compound & system & method & remark & result \\
\hline
Cl/Si(111) with one Cl atop every surface Si atom & one impact of a neutral 50 eV Ar atom, impinging along the normal, aimed 0.1 Å from the highest Si, with the line 0.10 Å from an Cl atom 2.1 Å over the top and 0.10 Å from an Si atom in the top level, surface at 0 K, depths below the host's highest atom (above it negative) & r2SCAN molecular dynamics & one trajectory, not a mean & nearest-neighbor distance d$_{NN}$ of the projectile at 47.3 fs 3.45 Å; nearest-neighbor distance d$_{NN}$ of the projectile at 72.2 fs 3.36 Å; nearest-neighbor distance d$_{NN}$ of the projectile at 98.8 fs 3.34 Å; nearest-neighbor distance d$_{NN}$ of the projectile at 123.9 fs 3.45 Å; nearest-neighbor distance d$_{NN}$ of the projectile at 150.9 fs 3.69 Å; nearest-neighbor distance d$_{NN}$ of the projectile at 177.9 fs 4.06 Å \\
amorphous Si$_3$N$_4$ bearing fluorine and NH in a rearranged geometry & one impact of a neutral 25 eV He atom, 0° incidence, line of flight 1.77 Å from H located 0.7 Å above the top and 1.30 Å from N located at the top, surface temperature 0 K, depths relative to the host's highest atom, below positive & r2SCAN molecular dynamics & one trajectory, not a mean; a learned potential made the glass & nearest-neighbor distance d$_{NN}$ of the projectile at 11.9 fs 1.05 Å; nearest-neighbor distance d$_{NN}$ of the projectile at 13.1 fs 1.12 Å; nearest-neighbor distance d$_{NN}$ of the projectile at 27.5 fs 1.19 Å; nearest-neighbor distance d$_{NN}$ of the projectile at 42.1 fs 1.76 Å; nearest-neighbor distance d$_{NN}$ of the projectile at 55 fs 2.15 Å; nearest-neighbor distance d$_{NN}$ of the projectile at 70.4 fs 2.79 Å \\